Calculated properties

Compound, Space group, System, Functional, Remark, Result
ZrSiO4, I41/amd, "P on Si's site next to a vacancy of Zr, charge -1, atom: Zr with 7 O at 2.08 to 2.22 Å, 3.5 Å from the defect", r²SCAN, -, Bader charge of Zr (ground state) 2.75 e; change in the Bader charge of Zr (from the perfect crystal) 0.00 e
additional zirconium atom in the amorphous Cu50Ta50 matrix, -, "largest-void insertion with ionic relaxation, mean of the per-site values", r²SCAN, a learned potential made the glass, Bader charge of Zr (at the easiest hop's saddle) 1.30 e; Bader volume of Zr (at the easiest hop's saddle) 14.2 Å³; magnetic moment of Zr (at the easiest hop's saddle) 0 μB; distance from Zr to its nearest atom (at the easiest hop's saddle) 2.54 Å
hydroxylated m-ZrO2(001) slab with 7.5 bridge-bonded OH per nm² of surface, -, "surface Zr atom (bonded to 6 O, and to N of the adsorbate; 1.0 Å below the adsorbate-free surface's top heavy atom) beside the adsorbed product of the step O-H* + ZrCp(NMe2)3 → O-Zr(C5H5)(NMe2)2* + HNMe2, adsorbed at an areal density of 0.93/nm²", r2SCAN on r2SCAN+rVV10 geometries, the product may have lower forms, "Bader charge of Zr (ground state) 2.65 e; Bader charge of Zr (with the core hole, counting its charge) 2.66 e"
one Zr atom on a free-standing octahedral (1T) PtS2 monolayer missing one S atom from its upper face, -, "adsorption geometry, approach from the underside", r2SCAN+rVV10, -, Bader charge of Zr 1.63 e; Hirshfeld moment of Zr 0.91 μB; net spin moment 4 μB; shortest Zr-S distance 2.36 Å; shortest Zr-Pt distance 3.02 Å